Calculated properties

formula; space group; case; theory; remark; E_surf [J/m^2]
(110) LiTaCoGa surface; No. 216; film thickness 10.3 Å; mBEEF; doubtful: it includes the strain energy of another functional's geometry; 2.3
(010) pseudobrookite-type Sc₂TiO₅ surface; -; film thickness 10.2 Å; PBEsol+U; doubtful: it includes the strain energy of another functional's geometry; 1.2
(101̄0) Mg₂Lu Laves phase surface; -; film thickness 10.2 Å; HSE06 hybrid DFT; doubtful: it includes the strain energy of another functional's geometry; 0.9
(001) ZnVO₃ surface; No. 2; film thickness 5.0 Å; MS1; doubtful: it includes the strain energy of another functional's geometry; 0.5
(112̄0) V₃AgS₆ surface; No. 148; film thickness 10.9 Å; r2SCAN meta-GGA; doubtful: the reference from which the result counts may be unsound; 0.2
(110) MgHfPt₂Sb₂ surface; No. 122; film thickness 4.5 Å; PET-MAD-S 1.6 (machine-learned potential); -; 1.2
(001) Ni₃P surface; No. 63; film thickness 6.6 Å; r2SCAN meta-GGA; -; 2.1
(100) CrB-type TaB surface; -; film thickness 9.8 Å; r2SCAN meta-GGA; -; 4.3